Computed values

YAgO2 (P63/mmc, No. 194) by DFT-PBEsol (remark: doubtful: it includes the strain energy of another functional's geometry) → energy per atom referenced to the P-6m2 structure -360.8 meV/atom